Nb2SnC MAX phase (space group P63/mmc) | r2SCAN + Boltzmann transport (remark: this method missed its lab check) | ρ_a(373 K), phonon-limited: 18.6 μΩ·cm | phonon-limited electrical resistivity along c at 373 K: 40.1 μΩ·cm | ρ_ph,avg at 373 K (average over directions): 22.7 μΩ·cm
InTi2C MAX phase | PBEsol + Boltzmann transport (remark: the same calculation in r2SCAN missed its lab check) | ρ_a(373 K), phonon-limited: 11.1 μΩ·cm | phonon-limited electrical resistivity along c at 373 K: 52.2 μΩ·cm | ρ_ph,avg at 373 K (average over directions): 15.1 μΩ·cm
C54 TiSi2 (space group Fddd), with a the shortest axis and c the longest | r2SCAN + Boltzmann transport (remark: this method missed its lab check) | ρ_a(373 K), phonon-limited: 13.6 μΩ·cm | phonon-limited electrical resistivity along b at 373 K: 15.1 μΩ·cm | phonon-limited electrical resistivity along c at 373 K: 15.5 μΩ·cm | ρ_ph,avg at 373 K (average over directions): 14.7 μΩ·cm
CrB-type TaB | r2SCAN + SOC + Boltzmann transport (remark: the same calculation in r2SCAN missed its lab check) | ρ_a(373 K), phonon-limited: 19.4 μΩ·cm | phonon-limited electrical resistivity along b at 373 K: 13.2 μΩ·cm | phonon-limited electrical resistivity along c at 373 K: 13.2 μΩ·cm | ρ_ph,avg at 373 K (average over directions): 14.8 μΩ·cm
CrB-type NiB | RPBE + Boltzmann transport (remark: the same calculation in r2SCAN missed its lab check) | ρ_a(373 K), phonon-limited: 18.2 μΩ·cm | phonon-limited electrical resistivity along b at 373 K: 14.4 μΩ·cm | phonon-limited electrical resistivity along c at 373 K: 12.8 μΩ·cm | ρ_ph,avg at 373 K (average over directions): 14.8 μΩ·cm
Os (space group P63/mmc) | PBEsol + Boltzmann transport | ρ_a(373 K), phonon-limited: 10.1 μΩ·cm | phonon-limited electrical resistivity along c at 373 K: 6.86 μΩ·cm | ρ_ph,avg at 373 K (average over directions): 8.73 μΩ·cm
Ni3Sb (space group Pmmn, no. 59), with the a axis shorter than b | PBEsol + Boltzmann transport (remark: the same calculation in r2SCAN missed its lab check) | ρ_a(373 K), phonon-limited: 10.8 μΩ·cm | phonon-limited electrical resistivity along b at 373 K: 19.3 μΩ·cm | phonon-limited electrical resistivity along c at 373 K: 14.6 μΩ·cm | ρ_ph,avg at 373 K (average over directions): 14.1 μΩ·cm
AlB2-type ScB2 (space group P6/mmm, no. 191) | RPBE + Boltzmann transport (remark: the same calculation in r2SCAN missed its lab check) | ρ_a(373 K), phonon-limited: 12.0 μΩ·cm | phonon-limited electrical resistivity along c at 373 K: 13.7 μΩ·cm | ρ_ph,avg at 373 K (average over directions): 12.5 μΩ·cm
Ta2Si (space group I4/mcm, no. 140) | r2SCAN + Boltzmann transport (remark: this method missed its lab check) | ρ_a(373 K), phonon-limited: 55.4 μΩ·cm | phonon-limited electrical resistivity along c at 373 K: 35.9 μΩ·cm | ρ_ph,avg at 373 K (average over directions): 46.9 μΩ·cm
TiSi2-type TiGe2, with a the shortest axis and c the longest | RPBE + Boltzmann transport (remark: the same calculation in r2SCAN missed its lab check) | ρ_a(373 K), phonon-limited: 19.4 μΩ·cm | phonon-limited electrical resistivity along b at 373 K: 23.0 μΩ·cm | phonon-limited electrical resistivity along c at 373 K: 20.2 μΩ·cm | ρ_ph,avg at 373 K (average over directions): 20.7 μΩ·cm
Os2LuSi2 (space group I4/mmm, no. 139) | r2SCAN + SOC + Boltzmann transport (remark: the same calculation in r2SCAN missed its lab check) | ρ_a(373 K), phonon-limited: 35.1 μΩ·cm | phonon-limited electrical resistivity along c at 373 K: 28.6 μΩ·cm | ρ_ph,avg at 373 K (average over directions): 32.7 μΩ·cm
Pd5ZnP (space group P4/mmm) | r2SCAN + Boltzmann transport (remark: this method missed its lab check) | ρ_a(373 K), phonon-limited: 16.7 μΩ·cm | phonon-limited electrical resistivity along c at 373 K: 13.7 μΩ·cm | ρ_ph,avg at 373 K (average over directions): 15.6 μΩ·cm
V3B4 (space group Immm) | RPBE + Boltzmann transport (remark: the same calculation in r2SCAN missed its lab check) | ρ_a(373 K), phonon-limited: 12.7 μΩ·cm | phonon-limited electrical resistivity along b at 373 K: 16.7 μΩ·cm | phonon-limited electrical resistivity along c at 373 K: 15.8 μΩ·cm | ρ_ph,avg at 373 K (average over directions): 14.8 μΩ·cm
Cu5Ca (space group P6/mmm, no. 191) | r2SCAN + Boltzmann transport (remark: this method missed its lab check) | ρ_a(373 K), phonon-limited: 9.30 μΩ·cm | phonon-limited electrical resistivity along c at 373 K: 4.89 μΩ·cm | ρ_ph,avg at 373 K (average over directions): 7.15 μΩ·cm
Hf2PbC (space group P63/mmc) | r2SCAN + Boltzmann transport (remark: this method missed its lab check) | ρ_a(373 K), phonon-limited: 16.1 μΩ·cm | phonon-limited electrical resistivity along c at 373 K: 66.6 μΩ·cm | ρ_ph,avg at 373 K (average over directions): 21.6 μΩ·cm
LaPd (space group Cmcm) | r2SCAN + Boltzmann transport (remark: this method missed its lab check) | ρ_a(373 K), phonon-limited: 30.0 μΩ·cm | phonon-limited electrical resistivity along b at 373 K: 38.7 μΩ·cm | phonon-limited electrical resistivity along c at 373 K: 22.0 μΩ·cm | ρ_ph,avg at 373 K (average over directions): 28.7 μΩ·cm
D022 Ni3V | RPBE + Boltzmann transport (remark: the same calculation in r2SCAN missed its lab check) | ρ_a(373 K), phonon-limited: 20.7 μΩ·cm | phonon-limited electrical resistivity along c at 373 K: 20.3 μΩ·cm | ρ_ph,avg at 373 K (average over directions): 20.6 μΩ·cm
Rh2Si (space group Pnma, no. 62) | PBEsol + Boltzmann transport (remark: the same calculation in r2SCAN missed its lab check; the mean free path is too short for Boltzmann transport to be reliable) | ρ_a(373 K), phonon-limited: 55.8 μΩ·cm | phonon-limited electrical resistivity along b at 373 K: 70.1 μΩ·cm | phonon-limited electrical resistivity along c at 373 K: 49.5 μΩ·cm | ρ_ph,avg at 373 K (average over directions): 57.3 μΩ·cm
Ru | r2SCAN + SOC + Boltzmann transport | ρ_a(373 K), phonon-limited: 9.40 μΩ·cm | phonon-limited electrical resistivity along c at 373 K: 7.18 μΩ·cm | ρ_ph,avg at 373 K (average over directions): 8.52 μΩ·cm
Ni3Mg2Si Laves phase | RPBE + Boltzmann transport (remark: the same calculation in r2SCAN missed its lab check) | ρ_a(373 K), phonon-limited: 34.5 μΩ·cm | phonon-limited electrical resistivity along c at 373 K: 9.66 μΩ·cm | ρ_ph,avg at 373 K (average over directions): 18.6 μΩ·cm
In3Ni2 (space group P-3m1, no. 164) | r2SCAN + SOC + Boltzmann transport (remark: the same calculation in r2SCAN missed its lab check) | ρ_a(373 K), phonon-limited: 8.29 μΩ·cm | phonon-limited electrical resistivity along c at 373 K: 12.4 μΩ·cm | ρ_ph,avg at 373 K (average over directions): 9.31 μΩ·cm
Co2HfSi2 (space group I4/mmm, no. 139) | r2SCAN + Boltzmann transport (remark: this method missed its lab check) | ρ_a(373 K), phonon-limited: 23.6 μΩ·cm | phonon-limited electrical resistivity along c at 373 K: 9.66 μΩ·cm | ρ_ph,avg at 373 K (average over directions): 15.9 μΩ·cm
CuNiSb2 (space group P-3m1, no. 164) | PBEsol + Boltzmann transport (remark: the same calculation in r2SCAN missed its lab check) | ρ_a(373 K), phonon-limited: 9.46 μΩ·cm | phonon-limited electrical resistivity along c at 373 K: 15.9 μΩ·cm | ρ_ph,avg at 373 K (average over directions): 10.9 μΩ·cm
α-WSi2 | r2SCAN + SOC + Boltzmann transport (remark: the same calculation in r2SCAN missed its lab check) | ρ_a(373 K), phonon-limited: 17.4 μΩ·cm | phonon-limited electrical resistivity along c at 373 K: 11.6 μΩ·cm | ρ_ph,avg at 373 K (average over directions): 14.9 μΩ·cm
CaCu5-type Cu5La | r2SCAN + Boltzmann transport (remark: this method missed its lab check; the phonons aren't converged) | ρ_a(373 K), phonon-limited: 41.7 μΩ·cm | phonon-limited electrical resistivity along c at 373 K: 18.8 μΩ·cm | ρ_ph,avg at 373 K (average over directions): 29.7 μΩ·cm
YRu2Si2 (space group I4/mmm) | r2SCAN + Boltzmann transport (remark: this method missed its lab check) | ρ_a(373 K), phonon-limited: 24.2 μΩ·cm | phonon-limited electrical resistivity along c at 373 K: 14.5 μΩ·cm | ρ_ph,avg at 373 K (average over directions): 19.8 μΩ·cm
Pd2LuSi2 (space group I4/mmm, no. 139) | RPBE + Boltzmann transport (remark: the same calculation in r2SCAN missed its lab check) | ρ_a(373 K), phonon-limited: 31.1 μΩ·cm | phonon-limited electrical resistivity along c at 373 K: 13.2 μΩ·cm | ρ_ph,avg at 373 K (average over directions): 21.4 μΩ·cm
tetragonal Mo5Si3 (space group I4/mcm) | r2SCAN + Boltzmann transport (remark: this method missed its lab check; the mean free path is too short for Boltzmann transport to be reliable) | ρ_a(373 K), phonon-limited: 51.9 μΩ·cm | phonon-limited electrical resistivity along c at 373 K: 62.1 μΩ·cm | ρ_ph,avg at 373 K (average over directions): 54.9 μΩ·cm
B19 RhMo | RPBE + Boltzmann transport (remark: the same calculation in r2SCAN missed its lab check; the phonons aren't converged; the lattice has imaginary phonons at 295 K in one or more functionals) | ρ_a(373 K), phonon-limited: 18.6 μΩ·cm | phonon-limited electrical resistivity along b at 373 K: 15.3 μΩ·cm | phonon-limited electrical resistivity along c at 373 K: 17.6 μΩ·cm | ρ_ph,avg at 373 K (average over directions): 17.1 μΩ·cm
AlB2 (space group P6/mmm, no. 191) | RPBE + Boltzmann transport (remark: the same calculation in r2SCAN missed its lab check) | ρ_a(373 K), phonon-limited: 5.98 μΩ·cm | phonon-limited electrical resistivity along c at 373 K: 5.20 μΩ·cm | ρ_ph,avg at 373 K (average over directions): 5.69 μΩ·cm
Pd2Nb (space group Immm, no. 71) | r2SCAN + Boltzmann transport (remark: this method missed its lab check) | ρ_a(373 K), phonon-limited: 12.7 μΩ·cm | phonon-limited electrical resistivity along b at 373 K: 13.5 μΩ·cm | phonon-limited electrical resistivity along c at 373 K: 26.4 μΩ·cm | ρ_ph,avg at 373 K (average over directions): 15.7 μΩ·cm
Ni2YSi2 (space group I4/mmm, no. 139) | r2SCAN + Boltzmann transport (remark: this method missed its lab check) | ρ_a(373 K), phonon-limited: 26.7 μΩ·cm | phonon-limited electrical resistivity along c at 373 K: 14.9 μΩ·cm | ρ_ph,avg at 373 K (average over directions): 21.1 μΩ·cm